{"formula": "amorphous HfO2 with 6.7 OH per nm²", "case": "reaction Hf(NO3)4 → Hf(NO3)3* + NO3* at a full inhibitor layer of (dimethylamino)trimethylsilane (bound by SiMe3(NMe2) + H* → SiC3H9* + C2H7N; 2.5 per nm²), 1.19 nm² cell, gas at 10 Pa", "xc": "transition-state theory on HSE06-D3(BJ)//r2SCAN+rVV10", "remark": "not checked against measurements; from a constrained structure, not a true saddle; one patch of a glass that a learned potential made; the top may be a constrained point on the way into the layer; the top of the way in, as none of the reaction's own was located; with estimated vibrations", "activation energy of the reaction from the adsorbed state, from the local Arrhenius slope at 250 °C [eV]": 0.68, "log10 of the forward rate constant from the adsorbed state (s⁻¹) at 250 °C": 3.5, "log10 of the reverse rate constant in s⁻¹ at 250 °C": 4.7, "log10 of the one-way (forward) rate per site in s⁻¹ at 250 °C, with no reverse reaction": -4.5}
{"formula": "Si0.5Ge0.5(100) whose mixed Si-Ge dimers bear OH on Si and H on Ge, on alternating sides of the row", "case": "MoO2Cl2 adsorbed on a full inhibitor layer of (dimethylamino)trimethylsilane (bound by SiMe3(NMe2) + H* → SiC3H9* + C2H7N; 3.3 per nm²), less one molecule per cell,, 1.22 nm² cell", "xc": "transition-state theory on optB88-vdW//r2SCAN+rVV10", "remark": "not checked against measurements; one random arrangement of the alloy; with estimated vibrations", "activation energy of non-dissociative desorption at 400 °C (Arrhenius) [eV]": 0.87, "log10 of the rate coefficient for molecular desorption in s⁻¹ at 250 °C": 9.5, "log10 of the rate coefficient for molecular desorption in s⁻¹ at 400 °C": 11.4, "log10 of the rate coefficient for molecular desorption in s⁻¹ at 550 °C": 12.6}
{"formula": "clean (100)-oriented TiN surface", "case": "reaction [C4H7O2]* + Mo(CO)6 → [C4H7O2]Mo(CO)5* + CO at a full inhibitor layer of butanoic acid (bound by nPrCOOH → C4H7O2* + ½ H2; 5.6 per nm²), 1.78 nm² cell, gas at 10 Pa", "xc": "transition-state theory on r2SCAN+rVV10", "remark": "not checked against measurements; from a constrained structure, not a true saddle; the final products' energy is unknown; with estimated vibrations", "log10 of the net rate per site in s⁻¹ at 150 °C, ignoring competing reactions": -67.6, "log10 of the net rate per site in s⁻¹ at 250 °C, ignoring competing reactions": -55.0, "log10 of the net rate per site in s⁻¹ at 350 °C, ignoring competing reactions": -46.5}
{"formula": "clean (0001) facet of Ru", "case": "bis(ethylcyclopentadienyl)ruthenium adsorbed on a full inhibitor layer of 1-octanethiol (bound by OctSH → C8H17S* + ½ H2; 5.7 per nm²), less one molecule per cell,, 1.57 nm² cell", "xc": "rev-vdW-DF2//r2SCAN+rVV10", "remark": "not checked against measurements; the reference layer relaxed to a lower form", "non-dissociative adsorption energy (negative if bound) [eV]": -0.49}
{"formula": "clean (110) facet of W", "case": "tetrakis(dimethylamido)hafnium adsorbed on a full inhibitor layer of butyltrihydroxysilane (bound by Si(nBu)(OH)3 → SiC4H11O3* + ½ H2; 5.4 per nm²), less one molecule per cell,, 1.48 nm² cell, gas at 10 Pa", "xc": "transition-state theory on r2SCAN+rVV10", "remark": "not checked against measurements; the reference layer relaxed to a lower form; with estimated vibrations", "log10 θ_mol,eq (fractional, non-reactive) at 250 °C": -10.2}
{"formula": "low-cristobalite SiO2(101) carrying 4.9 Si-H moieties per nm²", "case": "reaction Si-H* + Mo(PhEt)2 → Si-Mo(PhEt)(PhEt·H)* (Mo(PhEt)2 = bis(ethylbenzene)molybdenum), 1.63 nm² cell, gas at 10 Pa", "xc": "transition-state theory on r2SCAN+rVV10", "remark": "this method missed its lab check on sticking probabilities; a lower path may exist; the path runs on past a lower product; the product can fall back, so it assumes a further step that takes 1 s; the saddle may be that of another motion; with estimated vibrations", "log10 of the net rate per site in s⁻¹ at 150 °C, ignoring competing reactions": -23.0, "log10 of the net rate per site in s⁻¹ at 250 °C, ignoring competing reactions": -21.2, "log10 of the net rate per site in s⁻¹ at 350 °C, ignoring competing reactions": -19.9, "log10 of the net rate per site in s⁻¹ at 450 °C, ignoring competing reactions": -19.0}
{"formula": "clean (110) facet of Mo", "case": "reaction MoCl5 → MoCl4* + Cl* at a full inhibitor layer of 1,3-diisopropylimidazol-2-ylidene (bound by IiPr → C9H15N2* + ½ H2; 2.0 per nm²), 1.54 nm² cell", "xc": "rev-vdW-DF2//r2SCAN+rVV10", "remark": "not checked against measurements; the reference layer relaxed to a lower form", "ΔE_r for forming the adsorbed products from the non-interacting reactants [eV]": -2.05}
{"formula": "bare cubic TaN(100), distorted", "case": "reaction Hf(NMe2)4 → C8H23HfN4* + H* (by C-H scission, on the surface's metal atoms; Hf(NMe2)4 = tetrakis(dimethylamido)hafnium) at a full inhibitor layer of aniline (bound by aniline → C6H6N* + ½ H2; 3.9 per nm²), less one molecule per cell,, 1.54 nm² cell", "xc": "r2SCAN+rVV10", "remark": "not checked against measurements; from a constrained structure, not a true saddle; its electronic state is in doubt; the ideal slab's distortion is peculiar to this cell", "saddle-point energy relative to the isolated reactants [eV]": -0.03, "shift of the transition-state energy by the inhibitor, inhibited less uninhibited surface, each at its best site [eV]": 3.39}
{"formula": "NH2/H-terminated Si(100)-(2×1) (one of each per dimer, all NH2 on the same side of the dimer row)", "case": "reaction N-H* + HfCp(NMe2)3 → N-Hf(C5H5)(NMe2)2* + HNMe2 (HfCp(NMe2)3 = (cyclopentadienyl)tris(dimethylamido)hafnium), 1.18 nm² cell, gas at 10 Pa", "xc": "transition-state theory on rev-vdW-DF2//r2SCAN+rVV10", "remark": "this method missed its lab check on sticking probabilities", "activation energy of the reaction from the adsorbed state, from the local Arrhenius slope at 250 °C [eV]": 0.47, "log10 of the forward rate constant from the adsorbed state (s⁻¹) at 250 °C": 5.9, "log10 of the reverse rate constant in s⁻¹ at 250 °C": 9.1, "log10 of the reaction probability per surface collision at 250 °C": -8.1}
{"formula": "amorphous MoO3 with 4.1 OH per nm² (a model of molybdenum's native oxide)", "case": "tricarbonyl(trimethylenemethane)ruthenium adsorbed on a full inhibitor layer of butanethiol (bound by BuSH + OH* → C4H9S* + H2O; 4.1 per nm²), less one molecule per cell,, 1.46 nm² cell", "xc": "transition-state theory on r2SCAN+rVV10", "remark": "not checked against measurements; one patch of a glass that a learned potential made; with estimated vibrations", "activation energy of non-dissociative desorption at 250 °C (Arrhenius) [eV]": 0.66, "log10 of the desorption prefactor of the molecularly adsorbed species in s⁻¹ at 250 °C": 17.6, "log10 of the rate coefficient for molecular desorption in s⁻¹ at 150 °C": 9.7, "log10 of the rate coefficient for molecular desorption in s⁻¹ at 250 °C": 11.2, "log10 of the rate coefficient for molecular desorption in s⁻¹ at 350 °C": 12.2}
{"formula": "bare Cu(111)", "case": "bis(diethylamino)silane adsorbed on a full inhibitor layer of butanethiol (bound by BuSH → C4H9S* + ½ H2; 6.1 per nm²), less one molecule per cell,, 1.48 nm² cell", "xc": "transition-state theory on r2SCAN+rVV10", "remark": "not checked against measurements; with estimated vibrations", "log10 of the rate coefficient for molecular desorption in s⁻¹ at 150 °C": 12.2}
{"formula": "amorphous Al2O3 with 7.2 OH/nm²", "case": "reaction MoCl5 → MoCl4* + Cl* at a full inhibitor layer of FC6H4NH2 (bound by FC6H4NH2 + OH* → C6H5NF* + H2O; 3.6 per nm²), less one molecule per cell,, 1.11 nm² cell", "xc": "HSE06-D3(BJ)//r2SCAN+rVV10", "remark": "not checked against measurements; an unconfirmed saddle; one patch of a glass that a learned potential made; the slab has a lower form", "saddle-point energy relative to the isolated reactants [eV]": -0.99, "activation barrier from the adsorbed state [eV]": 0.73, "shift of the transition-state energy by the inhibitor, inhibited less uninhibited surface, each at its best site [eV]": 0.97}
{"formula": "MoO2Br2-reacted AlN(0001) (N-H* → N-MoO2Br*, HBr byproduct) with an initial termination of NH2 on 3/4 and NH3 on 1/4 of the top Al sites", "case": "H2 adsorbed, 1.00 nm² cell, gas at 10 Pa", "xc": "transition-state theory on optB88-vdW//r2SCAN+rVV10", "remark": "not checked against measurements; the polar slab has an unscreened field; the precursor's own reaction is doubtful", "log10 θ_mol,eq (fractional, non-reactive) at 250 °C": -7.3}
{"formula": "disordered RuO2 layer on Ru(0001), with 3.8 OH per nm² (a model of ruthenium's native oxide)", "case": "reaction O-H* + Zr(NMe2)4 → O-Zr(NMe2)3* + HNMe2 (Zr(NMe2)4 = tetrakis(dimethylamido)zirconium), 1.57 nm² cell", "xc": "r2SCAN+rVV10", "remark": "one patch of a glass that a learned potential made", "Bader charge of the reacting H atom at the transition state [e]": 0.56, "Bader charge of the reacting Zr atom at the transition state [e]": 2.39, "Bader charge of the reacting N atom at the transition state [e]": -1.21}
{"formula": "clean (100)-oriented TiC surface", "case": "bis(ethylcyclopentadienyl)ruthenium adsorbed on a full inhibitor layer of butanethiol (bound by BuSH → C4H9S* + H*; 2.5 per nm²), 1.21 nm² cell", "xc": "optB88-vdW//r2SCAN+rVV10", "remark": "not checked against measurements", "non-dissociative adsorption energy (negative if bound) [eV]": -1.29}
{"formula": "Ru(0001) with a disordered RuO2 skin carrying 3.8 OH/nm² (standing in for native Ru oxide) relative to amorphous SiO2 carrying 4.1 OH/nm²", "case": "initial uptake of dicarbonyl(cyclopentadienyl)(ethyl)ruthenium with no inhibitor, precursor at 10 Pa", "xc": "transition-state theory on optB88-vdW//r2SCAN+rVV10 (no better than guessing on published processes)", "remark": "r2SCAN+rVV10 missed its lab check on sticking probabilities; first steps on ideal surfaces, not a film's selectivity; one patch of a glass that a learned potential made; the limits are for a further step that takes 1 s or no time; the slab has a lower form; this approach missed its lab check on selectivity; uptake on SiO2 is rough", "lower bound of log10 of the oxidized-Ru-to-SiO2 uptake-rate ratio at 250 °C": -0.2, "lower bound of log10 of the oxidized-Ru-to-SiO2 uptake-rate ratio at 350 °C": -2.0, "upper bound on log10(r_ox-Ru/r_SiO2) at 250 °C": 2.9, "upper bound on log10(r_ox-Ru/r_SiO2) at 350 °C": 2.5}
{"formula": "hydroxylated rutile SnO2(110) with terminal and bridging OH at 4.7 and 4.7 per nm² respectively", "case": "reaction O-H* + MoOCl4 → O-MoOCl3* + HCl, 1.29 nm² cell, gas at 10 Pa", "xc": "transition-state theory on HSE06-D3(BJ)//r2SCAN+rVV10", "remark": "not checked against measurements; a lower, reacted state exists; other bonds change too; sensitive to the slab's thickness", "Arrhenius activation energy of the gaseous product's desorption step, 250 °C [eV]": 0.43, "log10 of the desorption rate constant of the gaseous product in s⁻¹ at 250 °C": 10.5}
{"formula": "bare C54-TiSi2(001) slab", "case": "reaction C6H6N* + H2O → aniline + OH* at a full inhibitor layer of aniline (bound by aniline → C6H6N* + H*; 4.5 per nm²), 1.57 nm² cell, gas at 10 Pa", "xc": "transition-state theory on optB88-vdW//r2SCAN+rVV10", "remark": "r2SCAN+rVV10 missed its lab check on layers' densities and losses; a higher saddle may lie on the way; a lower path may exist; the loss may only thin the layer; the saddle may be that of another motion; the slab has a lower form", "log10 of the net rate per site in s⁻¹ at 150 °C, ignoring competing reactions": -5.6, "log10 of the net rate per site in s⁻¹ at 250 °C, ignoring competing reactions": -3.4, "log10 of the net rate per site in s⁻¹ at 350 °C, ignoring competing reactions": -1.9, "log10 of the net rate per site in s⁻¹ at 450 °C, ignoring competing reactions": -0.9}
{"formula": "amorphous Si3N4 film surface with NH2 and NH site densities of 4.3 and 4.3 nm⁻², respectively", "case": "reaction N-H* + Hf(NMe2)4 → N-Hf(NMe2)3* + HNMe2 (Hf(NMe2)4 = tetrakis(dimethylamido)hafnium) at a full inhibitor layer of pinacolborane (bound by HBpin + H* → BC6H12O2* + H2; 1.7 per nm²), 1.16 nm² cell", "xc": "ωB97M-V//r2SCAN+rVV10", "remark": "not checked against measurements; its edge-sharing tetrahedra may be unusually reactive; one patch of a glass that a learned potential made; the slab has a lower form", "saddle-point energy relative to the isolated reactants [eV]": 0.24, "activation barrier from the adsorbed state [eV]": 1.23, "shift of the transition-state energy by the inhibitor, inhibited less uninhibited surface, each at its best site [eV]": 1.23, "ΔE_r for forming the adsorbed products from the non-interacting reactants [eV]": 0.10, "reaction energy including product desorption, relative to the separated reactants [eV]": 0.69}
{"formula": "pristine Si–Co–Si trilayer-terminated CoSi2(111)", "case": "reaction C4H9S* → C4H8 + SH* at a full inhibitor layer of butanethiol (bound by BuSH → C4H9S* + H*; 3.6 per nm²), 1.10 nm² cell", "xc": "r2SCAN+rVV10", "remark": "this method missed its lab check on layers' densities and losses", "ΔE_rxn to the adsorbed products [eV]": 0.28, "ΔE_rxn (separated products) [eV]": 1.40, "gaseous product desorption energy [eV]": 1.12}
{"formula": "Si0.5Ge0.5(100), with OH on each dimer's Si and H on its Ge, on alternate sides of the row versus methylated amorphous SiO2 (a model of SiOCH), with 2.8 Si-CH3 and 1.4 OH per nm²", "case": "initial uptake of bis(ethylcyclopentadienyl)ruthenium with no inhibitor, precursor at 10 Pa", "xc": "transition-state theory on optB88-vdW//r2SCAN+rVV10 (no better than guessing on published processes)", "remark": "r2SCAN+rVV10 missed its lab check on sticking probabilities; first steps on ideal surfaces, not a film's selectivity; one patch of a glass that a learned potential made; the slab may have a lower form; this approach missed its lab check on selectivity; uptake on SiOCH may be too high; uptake on hydroxylated SiGe may be too high", "lg of the hydroxylated SiGe/SiOCH uptake rate ratio at 250 °C": 1.3, "lg of the hydroxylated SiGe/SiOCH uptake rate ratio at 350 °C": 0.5}